First-principles data

Within PBEsol+D3, a neutral P vacancy in ordered GaP0.5As0.5 (#8) (biaxial ε_∥ = -0.75% in (11-20) ({110} in cubic indices), 36 atoms/cell) is found to have a calculated gap between filled and empty levels of 0.000 eV.
MgSiO3 (C2/m) was studied in rigid-ion Morse (force field), where its shear modulus (Hill average) equals 81.20 GPa, its Young's modulus (Hill average) equals 205.2 GPa, its highest zone-centre vibration of the computed cell equals 924.2 cm⁻¹, its Poisson's ratio (Hill average) equals 0.264, its longitudinal speed of sound in a polycrystal equals 8.778 km/s and its transverse speed of sound in a polycrystal equals 4.973 km/s. When MgSiO3 (bridgmanite, Pnma) is measured, the shear modulus is 184.2 GPa. When MgSiO3 (orthorhombic) is measured, the Poisson's ratio is 0.216 (single crystal, 298 K, Hill average from single-crystal elastic constants, Brillouin scattering). When MgSiO3 (perovskite, Pnma) is measured, the longitudinal speed of sound is 10.94 km/s (298 K) and the transverse speed of sound is 6.69 km/s (298 K). When MgSiO3 (phase not stated) is measured, the Young's modulus is 90 GPa (ceramic).